Calculated properties

1. ordered W0.25Mo0.75STe [P3m1, No. 156]: r²SCAN+rVV10 (remark: doubtful: it includes the strain energy of another functional's geometry) formation energy -0.6 eV per atom
2. Sr3Zr2RuO9 [P4/mmm, No. 123]: r²SCAN+rVV10 magnetic moment 0.1 μB per atom
3. PbGeCTe [R3m, No. 160], constrained to the PbSiCTe lattice: rVV10 lowest optical phonon at the zone centre (negative if imaginary) 46.21 cm⁻¹
4. ordered Hf0.5Zr0.5NF [P-4m2, No. 115], under uniaxial strain of +3% in the [110] direction: PET-MAD-S 1.6 (machine-learned potential) energy relative to the unstrained cell 12.81 meV/atom, uniaxial stress, positive in tension 11.99 GPa
5. ordered PtNiSi0.5Ge1.5 [Pm, No. 6], -1.5% biaxial strain parallel to (010): r²SCAN longest distance from Si to its first shell of neighbours 2.888 Å, strain normal to the (010) plane 1.821 %
6. ordered Ba0.5Sr0.5TiO3 [P4/mmm, No. 123], ε_biax = -3% in the (110) plane, all other strains zero: optB88-vdW theoretical band gap 1.8 eV; vs experiment: Ba0.5Sr0.5TiO3 (alloy, Pm-3m): optical gap 3.96 eV (film)
7. In2SeS [Pm]: LDA (remark: doubtful: the gap is so narrow that the bands may be inverted) electron effective mass 0.07 electron masses
8. VNbCN [P3m1, No. 156], ε_biax = +3% in the (11-20) plane, all other strains zero: PET-OMat-S (machine-learned potential) energy relative to the unstrained cell 35.85 meV/atom, mean in-plane stress, positive in tension 17.86 GPa
9. ordered In0.5Ga0.5Se, ultrathin sheet, in-plane εxx = εyy = +1.2%: GGA-PBE (remark: doubtful) ionization energy 5.9 eV
10. ordered In0.25Ga0.25Al0.5P [Pm, No. 6]: r²SCAN electron effective mass 0.29 electron masses
11. MoSn2Se6 [C2/m, No. 12]: rev-vdW-DF2 (remark: not the ground state; doubtful: it includes the strain energy of another functional's geometry) formation energy -0.3 eV per atom
12. Sb3Al3PAs5 [P3m1, No. 156]: PET-OMat-S (machine-learned potential) (remark: without LO-TO splitting) highest zone-center phonon 362 cm⁻¹